Computed values

Within LDA, polar Pca2₁ HfO2 with cation-site fractions of 6.25% Ca and 12.5% Ta (zero external stress, one special quasi-random Hf26Ta4Ca2O64 cell, domain-wall-free switching with interchange of the spacer and polar layers) (remark: not checked against measurements; the band's highest image may be no saddle) is found to have a switching barrier of 109.2 meV per formula unit.